[r²SCAN+D3(BJ)] In4GaP2Sb3 in P1, neutral phosphorus monovacancy (next to 4 In), 30-atom cell: computed gap between the highest occupied and lowest unoccupied levels = 0.000 eV
[DFT (r2SCAN)] YSc6InN8 in C2/m, silicon replacing nitrogen (next to 4 Sc and 2 Y), 1 in 16 (remark: doubtful: a missing or small moment may come from starting with too little spin, or none): computed gap between the highest occupied and lowest unoccupied levels = 0.000 eV
[hybrid DFT (HSE06)] Y5Sc3Sb8 in R-3m, neutral Sc-on-Y antisite (site 2 of 3), 32-atom cell: computed gap between the highest occupied and lowest unoccupied levels = 0.000 eV
[SOGGA] α-lead dioxide in Pbcn: computed gap between the highest occupied and lowest unoccupied levels = 0.000 eV
[SCAN+rVV10] InGaBAs3 in P1: computed gap between the highest occupied and lowest unoccupied levels = 0.098 eV
[DFT (r2SCAN)] Li2BaSiSSe3 in Cm, chlorine replacing sulfur, 1 in 8: computed gap between the highest occupied and lowest unoccupied levels = 1.153 eV
[DFT (r2SCAN)] antifluorite magnesium germanide, neutral copper in an interstitial position, 24-atom cell: computed gap between the highest occupied and lowest unoccupied levels = 0.000 eV
[DFT (PBEsol)] Ga4AlAsSb4 in Imm2, neutral aluminum-on-antimony antisite defect (site 1 of 4), 30-atom cell: computed gap between the highest occupied and lowest unoccupied levels = 0.000 eV
[r²SCAN+D3(BJ)] In3Se2S in P3m1, arsenic replacing selenium (site 1 of 4), 1 in 12: computed gap between the highest occupied and lowest unoccupied levels = 0.000 eV
[vdW-DF-cx] ZrO2 in P42/nmc, Ru substituting for Zr, 1 in 16: computed gap between the highest occupied and lowest unoccupied levels = 0.189 eV
[DFT (r2SCAN)] In6AlPAs6 in Imm2, silicon replacing arsenic (site 3 of 3), 1 in 12: computed gap between the highest occupied and lowest unoccupied levels = 0.000 eV
[hybrid DFT (HSE06)] BaV2P4O14 in P-1: computed gap between the highest occupied and lowest unoccupied levels = 3.199 eV, largest on-site spin moment = 1.636 μB